Calculated properties

- Bi₈Se₉ (space group R3̄m): r²SCAN+rVV10 (remark: may be too low, without LO-TO splitting) ω_max 178 1/cm
- RbK₂Br₃ (space group P3̄m1): r²SCAN+rVV10 ω_max 162 1/cm, highest longitudinal-optic mode frequency at the Brillouin zone centre 162 1/cm, average phonon frequency ⟨ω⟩ 88 1/cm, Debye characteristic temperature from the first moment of the phonon spectrum 169 K, largest frequency gap in the phonon band structure 0 1/cm, ZPE 16.4 meV atom⁻¹
- YZn12 (space group I4/mmm): DFT (r2SCAN) ω_max 282 1/cm, average phonon frequency ⟨ω⟩ 137 1/cm, Debye characteristic temperature from the first moment of the phonon spectrum 262 K, largest frequency gap in the phonon band structure 0 1/cm, ZPE 25.4 meV atom⁻¹, specific isochoric heat capacity c_v at T = 298 K 0.356 J/g·K
- PrPS (space group Pnma): DFT (r2SCAN) ω_max 436 1/cm, average phonon frequency ⟨ω⟩ 207 1/cm, Debye characteristic temperature from the first moment of the phonon spectrum 397 K, largest frequency gap in the phonon band structure 53 1/cm, ZPE 38.5 meV atom⁻¹, specific isochoric heat capacity c_v at T = 298 K 0.333 J/g·K
- Ag6(AsF6)F6 (space group R-3): DFT (r2SCAN) (remark: may be too low, without LO-TO splitting) ω_max 657 1/cm
- alpha-ZrSi (space group Pnma): DFT (r2SCAN) ω_max 405 1/cm, average phonon frequency ⟨ω⟩ 253 1/cm, Debye characteristic temperature from the first moment of the phonon spectrum 485 K, largest frequency gap in the phonon band structure 73 1/cm, ZPE 47.0 meV atom⁻¹, specific isochoric heat capacity c_v at T = 298 K 0.366 J/g·K
- MgMnF4 (space group P21/c): r²SCAN+U ω_max 577 1/cm, highest longitudinal-optic mode frequency at the Brillouin zone centre 577 1/cm, average phonon frequency ⟨ω⟩ 282 1/cm, Debye characteristic temperature from the first moment of the phonon spectrum 541 K, largest frequency gap in the phonon band structure 0 1/cm, ZPE 52.4 meV atom⁻¹
- HoP₅ (space group P2₁/m): DFT (r2SCAN) ω_max 508 1/cm, average phonon frequency ⟨ω⟩ 271 1/cm, Debye characteristic temperature from the first moment of the phonon spectrum 520 K, largest frequency gap in the phonon band structure 88 1/cm, ZPE 50.4 meV atom⁻¹, specific isochoric heat capacity c_v at T = 298 K 0.396 J/g·K
- K₂Sc₂NpS₆ (space group C2/m): r²SCAN+rVV10 ω_max 348 1/cm, highest longitudinal-optic mode frequency at the Brillouin zone centre 348 1/cm, average phonon frequency ⟨ω⟩ 194 1/cm, Debye characteristic temperature from the first moment of the phonon spectrum 373 K, largest frequency gap in the phonon band structure 0 1/cm, ZPE 36.1 meV atom⁻¹
- BaCrSn₂F₈ (space group P1̄): r²SCAN+U+rVV10 ω_max 547 1/cm, highest longitudinal-optic mode frequency at the Brillouin zone centre 547 1/cm, average phonon frequency ⟨ω⟩ 216 1/cm, Debye characteristic temperature from the first moment of the phonon spectrum 414 K, largest frequency gap in the phonon band structure 18 1/cm, ZPE 40.1 meV atom⁻¹
- NaEr(PO4)F (space group C2/m): DFT (r2SCAN) ω_max 1182 1/cm, highest longitudinal-optic mode frequency at the Brillouin zone centre 1182 1/cm, average phonon frequency ⟨ω⟩ 408 1/cm, Debye characteristic temperature from the first moment of the phonon spectrum 783 K, largest frequency gap in the phonon band structure 343 1/cm, ZPE 76.0 meV atom⁻¹
- Cd₂SeS (space group P4̄m2): r²SCAN+rVV10 ω_max 289 1/cm, highest longitudinal-optic mode frequency at the Brillouin zone centre 284 1/cm, average phonon frequency ⟨ω⟩ 149 1/cm, Debye characteristic temperature from the first moment of the phonon spectrum 286 K, largest frequency gap in the phonon band structure 45 1/cm, ZPE 27.7 meV atom⁻¹
- BiMgRuO6 (space group P-31c): DFT (r2SCAN) ω_max 665 1/cm, average phonon frequency ⟨ω⟩ 358 1/cm, Debye characteristic temperature from the first moment of the phonon spectrum 687 K, largest frequency gap in the phonon band structure 37 1/cm, ZPE 66.6 meV atom⁻¹, specific isochoric heat capacity c_v at T = 298 K 0.399 J/g·K
- monoclinic WO3 (space group P21/c): DFT (r2SCAN) ω_max 1075 1/cm, average phonon frequency ⟨ω⟩ 404 1/cm, Debye characteristic temperature from the first moment of the phonon spectrum 774 K, largest frequency gap in the phonon band structure 88 1/cm, ZPE 75.1 meV atom⁻¹, specific isochoric heat capacity c_v at T = 298 K 0.313 J/g·K; vs measured: WO3 (phase not stated): Debye temperature = 380 K (1 to 55 K, calorimetric, heat capacity)
- GaO (space group Immm): DFT (r2SCAN) ω_max 661 1/cm, highest longitudinal-optic mode frequency at the Brillouin zone centre 616 1/cm, average phonon frequency ⟨ω⟩ 326 1/cm, Debye characteristic temperature from the first moment of the phonon spectrum 625 K, largest frequency gap in the phonon band structure 0 1/cm, ZPE 60.5 meV atom⁻¹
- SrAgAs (space group P6₃/mmc): DFT (r2SCAN) (remark: may be too low, without LO-TO splitting) ω_max 207 1/cm
- Ta₄NiP (space group P4/mcc): DFT (r2SCAN) ω_max 382 1/cm, average phonon frequency ⟨ω⟩ 184 1/cm, Debye characteristic temperature from the first moment of the phonon spectrum 353 K, largest frequency gap in the phonon band structure 12 1/cm, ZPE 34.2 meV atom⁻¹, specific isochoric heat capacity c_v at T = 298 K 0.170 J/g·K
- marcasite-type RuP₂ (space group Pnnm): DFT (r2SCAN) ω_max 507 1/cm, average phonon frequency ⟨ω⟩ 309 1/cm, Debye characteristic temperature from the first moment of the phonon spectrum 592 K, largest frequency gap in the phonon band structure 0 1/cm, ZPE 57.4 meV atom⁻¹, specific isochoric heat capacity c_v at T = 298 K 0.378 J/g·K
- MgZnSe₂ (space group Pnma): r²SCAN+rVV10 ω_max 369 1/cm, average phonon frequency ⟨ω⟩ 167 1/cm, Debye characteristic temperature from the first moment of the phonon spectrum 320 K, largest frequency gap in the phonon band structure 9 1/cm, ZPE 31.1 meV atom⁻¹, specific isochoric heat capacity c_v at T = 298 K 0.376 J/g·K
- CaIrO₄ (space group P2₁): DFT (r2SCAN) (remark: may be too low, without LO-TO splitting) ω_max 773 1/cm
- Mg3Al14O24 (space group Cm): DFT (r2SCAN) ω_max 920 1/cm, highest longitudinal-optic mode frequency at the Brillouin zone centre 920 1/cm, average phonon frequency ⟨ω⟩ 485 1/cm, Debye characteristic temperature from the first moment of the phonon spectrum 931 K, largest frequency gap in the phonon band structure 0 1/cm, ZPE 90.2 meV atom⁻¹
- CsCrP2O7 (space group P21/c): r²SCAN+U ω_max 1267 1/cm, highest longitudinal-optic mode frequency at the Brillouin zone centre 1263 1/cm, average phonon frequency ⟨ω⟩ 485 1/cm, Debye characteristic temperature from the first moment of the phonon spectrum 931 K, largest frequency gap in the phonon band structure 135 1/cm, ZPE 90.2 meV atom⁻¹
- Y₂O₂(CN₂) (space group P3̄m1): DFT (r2SCAN) ω_max 2229 1/cm, highest longitudinal-optic mode frequency at the Brillouin zone centre 2229 1/cm, average phonon frequency ⟨ω⟩ 462 1/cm, Debye characteristic temperature from the first moment of the phonon spectrum 887 K, largest frequency gap in the phonon band structure 717 1/cm, ZPE 86.0 meV atom⁻¹
- URuGa (space group P6̄2m): DFT (r2SCAN) ω_max 257 1/cm, average phonon frequency ⟨ω⟩ 121 1/cm, Debye characteristic temperature from the first moment of the phonon spectrum 233 K, largest frequency gap in the phonon band structure 23 1/cm, ZPE 22.6 meV atom⁻¹, specific isochoric heat capacity c_v at T = 298 K 0.177 J/g·K